Rb3Hg4F12 (Im-3)
functional: r2SCAN
mean Bader charge (Rb): 0.92 e
mean Bader charge (Hg): 1.41 e
mean Bader charge (F): -0.70 e

cubic V6CoAs (Pm-3, #200)
functional: r2SCAN
log moment slope with log volume: 1.75
hydrostatic bulk modulus: 204 GPa

tetragonal La2Ag3ZnAl4 (P-4m2, #115)
functional: r2SCAN
unscreened plasma energy of free electrons: 4.60 eV
least unscreened plasma energy over polarisations: 3.77 eV
lowest plasmon: 12.08 eV
plasmonic quality −ε1/ε2 at 633 nm: 0.01
sunlight absorbed by an opaque piece: 40 %
daylight through a 10 nm film: 28 %

Ca2MgSnN (P4/mmm)
functional: r2SCAN
electrons per atom (filled shells, Sn 5s): 1.7
band centre from the Fermi level (filled shells, Sn 5s): -6.73 eV
electrons per atom (filled shells, Sn 5p): 4.0
band centre from the Fermi level (filled shells, Sn 5p): -1.08 eV
electrons per atom (filled shells, N 2p): 4.9
band centre from the Fermi level (filled shells, N 2p): -1.91 eV